Simulation summary

α-quartz silicon dioxide in P3221, No. 154, complex of a substitutional S impurity at the O site and a substitutional C impurity at the Si site (SO–CSi), charge +1, spin 1/2, about C1 symmetry, nucleus: C with 3 O at 1.28 Å, part of the defect, 2.71 Å from the atom with the most spin; r²SCAN on HSE06 geometries; ∫(ρ↑ − ρ↓) dV over the atom's Voronoi cell -0.002 electrons
pristine tungsten (110) substrate, C atom (bonded to H, 2 C and Mo; C-C 1.39 to 1.42 Å, C-Mo 2.42 Å; one of 5 alike) of intact adsorbed Mo(C6H6)2, coverage 0.88 per nm²; r²SCAN on r²SCAN+rVV10 geometries (remark: partly dissociated, with a bond stretched by over 18%; a charge-transfer final state, so the main line may lie higher); Q_Bader of C (final state, incl. core-hole charge) -1.28 e; Bader electron gain ΔN of the adsorbate in response to core ionization (overestimates the transferred charge) 0.93
vertical heterostructure of one PtS2 monolayer on one polar α-In2Se3-type Al2Te3 monolayer, 2×2 on √3×√3 cells, rotated by 30°, the polar layer strained to fit, as the polar layer's dipole switches from away from PtS2 to toward it; rev-vdW-DF2 (remark: not checked against measurements; rough, as the gap is nearly or fully closed; sensitive to the choice of valence shells); energy change per unit area 0.40 meV/Å²
surface-hydroxylated m-HfO2(-111) (2.3 OH_t and 2.3 OH_br per nm²), O atom (in C8H19N2OW; bonded to H and W, and to Hf of the surface) of the adsorbed product of the step O-W(NtBu)2(NMe2)* + H2O → O-W(NtBu)2(OH)* + HNMe2 (earlier: W(NtBu)2(NMe2)2 binds at O-H and loses NMe2 as HNMe2), coverage 0.76 per nm²; r²SCAN ΔSCF on r²SCAN+rVV10 geometries (remark: not checked against measurements; the product may have lower forms); oxygen 1s core-electron binding energy shift (ΔCEBE) from O bonded to 2 H in gaseous H2O -2.35 eV; O 1s CLS in the initial-state approximation, relative to O bonded to 2 H in an isolated H2O molecule 1.13 eV; core-hole screening part of the O 1s CLS relative to O coordinated to 2 H in an isolated H2O molecule -3.48 eV
one Cu adatom on pseudomorphic 2 ML Cu/Mo(110); r²SCAN+rVV10 (remark: the adatom is partly embedded, or the surface buckles under it; the added element's arrangement is assumed); shortest interatomic distance to Cu at the equilibrium adsorption site (lowest in energy) 2.34 Å; height above the topmost atom of the clean surface at the most stable adsorption site -0.08 Å; Bader charge at the most stable site -0.06 e; magnitude of the adatom's Hirshfeld magnetic moment (spin only) at the lowest-energy site 0.00 μB
otherwise H-terminated Ge(001)-(2×1), reaction GeCl4(g) → GeCl3* + Cl* (dissociative adsorption; GeCl3 goes to the Sn atom and Cl to the Ge atom) at neighbouring atoms of two dimers in one row (bare Ge and bare Sn), 2.56 nm² cell; r²SCAN+rVV10; zero-point correction to Ea from the adsorbed state -0.01 eV; ZPE correction to the apparent activation barrier, measured from the separated reactants 0.00 eV; zero-point vibrational energy (ZPVE) correction to the adsorption energy of the reactant before it reacts 0.01 eV; zero-point correction to ΔE_rxn, from the separated reactants to the product 0.02 eV
zinc-blende SiGe in F-43m, P on Ge's site next to Sb on Si's site, an ordered alloy, charge +1, spin 1/2, about C3v symmetry, nucleus: Si with 4 Ge at 2.40 Å, 10.25 Å from the atom with the most spin, mean of 3 alike; PBEsol on HSE06 geometries; ∫(ρ↑ − ρ↓) dV over the atom's Voronoi cell 0.009 electrons
Si3Ge in the P-4m2 structure with 6.25% substitution of Ge by Ti (7.5×10²⁰ cm⁻³), ordered alloy, periodic array of neutral dopants, at the undoped r2SCAN lattice, no spin-orbit coupling; LAK on r²SCAN geometries (remark: not checked against measurements); number of free carriers per dopant atom in the host bands 0.00
short-circuited thin-film capacitor of (001)-oriented P4mm PbZr0.5Ti0.5O3 contacted by the SrO planes of two SrVO3(001) electrodes, 17 cation planes thick, ending in (Zr,Ti)O2, ordered alloy, cubic perovskite SrVO3 strained to fit the film, abrupt single-domain model, planes counted from the interface that the polarization points away from; r²SCAN+rVV10 (remark: not checked against measurements); polar cation–anion offset (out of plane, cation plane no. 13) 0.28 Å; polar cation–anion offset (out of plane, cation plane no. 14) 0.38 Å; polar cation–anion offset (out of plane, cation plane no. 15) 0.28 Å; polar cation–anion offset (out of plane, cation plane no. 16) 0.37 Å; polar cation–anion offset (out of plane, cation plane no. 17) 0.23 Å
C on Si's site near the interface of SiO2 on 4H-SiC(1-100), 0.3 Å into the amorphous SiO2 from interface 1, at a site bonded to 1 C + 3 O; HSE06 (remark: one site in one model; includes a wider rearrangement of the stack; involves a charge that breaks a bond of the interface's own; this method missed its lab check); effective correlation energy U_eff at charge state -1 -2.13 eV
hydroxylated (0001) surface of wurtzite ZnO with 5.6 bridging OH groups per nm², O atom (in ClHOSn; bonded to H and Sn, and to Zn of the surface; donating an H bond to O) of the adsorbed product of the step O-SnCl3* + H2O → O-SnCl2(OH)* + HCl (earlier: SnCl4 binds at O-H and loses Cl as HCl), coverage 0.92 per nm²; HSE06 ΔSCF on r²SCAN+rVV10 geometries (remark: its lab check passed, but had no case like this; the slab has an unscreened polarization field; the slab's own field lowers the top's lines by roughly 0.2 eV against the substrate's; the product may have lower forms); O 1s core ionization energy (relative to the vacuum level of the surface with no adsorbate, calibrated using one experimental peak) 534.39 eV; O 1s BE shift from the substrate signal 1.28 eV
a-In-Ga-O (cation ratio In:Ga = 1:2), O atom (bonded to 1 In and 2 Ga; 2.88 Å from the defect) at an O vacancy holding one H (charge -1; as H on metal; the missing O was bonded to 3 Ga; nearest metals Ga at 1.9 Å, Ga at 2.1 Å, Ga at 2.4 Å, Ga at 2.7 Å and Ga at 3.4 Å); r2SCAN (remark: not checked against measurements; a learned potential made the glass; it may ionize in a larger cell; metals trap two of the electrons, and in HSE06 such forms are almost never as stable as charge +1; without the cell's charged background, about 0.2 eV higher per unit of positive charge; with the core hole its sign may differ); initial-state O 1s binding energy relative to the average for oxygen in the defect-free film -0.26 eV; initial-state ΔBE(O 1s) vs. the same atom without the defect -0.41 eV
OH/H-terminated Si(100)-(2×1) (one of each per dimer, all OH on the same side of the dimer row), reaction O-H* + O-AlMe(OiPr)* → (O)2Al(OiPr)* + CH4 (later ligand exchange; following O-H* + AlMe2(OiPr) → O-AlMe(OiPr)* + CH4; the grafted Al is bonded to one O and one OH of the surface), 1.18 nm² cell; transition-state theory on r²SCAN+rVV10 (remark: this method missed its lab check on barriers); base-10 logarithm of the rate constant in s⁻¹ for crossing the activation barrier at 100 °C 3.4; base-10 logarithm of the rate constant in s⁻¹ for crossing the activation barrier at 200 °C 5.4; base-10 logarithm of the rate constant in s⁻¹ for crossing the activation barrier at 300 °C 6.7; base-10 logarithm of the rate constant in s⁻¹ for crossing the activation barrier at 400 °C 7.6
SiCl4/C54-TiSi2(111) (Si termination, Br precoverage 8.8 nm⁻²), 1.36 nm² cell; r²SCAN+rVV10//rev-vdW-DF2 (remark: the same calculation in rev-vdW-DF2 missed its lab check on clean surfaces; the surface itself rearranges; the layer has a lower arrangement that the search missed; may include a further rebuilding of the surface; the layer is metastable); Ead (negative = bound) -0.41 eV; ΔE_ads relative to the clean surface (positive = weaker adsorption) -0.02 eV
the gas-phase insertion SiH(CH3)3 + SiF2 → CH3Si(CH3)2SiHF2; r²SCAN-D4//ωB97X-D3(BJ) (remark: the same calculation in ωB97M-V missed its lab check on activation energies); enthalpic barrier at 298 K from infinitely separated reactants along the singlet reaction path 64.5 kJ mol⁻¹
amorphous In-Ga-Zn oxide (In:Ga:Zn = 1:3:2), In atom (with a share of the trapped electrons; neighbours O at 2.12, 2.15, 2.21 and 2.23 Å; nearest metal In at 2.74 Å; 3.24 Å from the defect) at interstitial H (charge -1; as a hydroxyl; nearest metals Ga at 2.3 Å, Zn at 2.5 Å, Zn at 3.0 Å, In at 3.2 Å and Zn at 3.4 Å); r2SCAN (remark: a learned potential made the glass; metals trap two of the electrons, and in HSE06 such forms are almost never as stable as charge +1); Δns in the atomic sphere relative to the same atom without the defect 0.12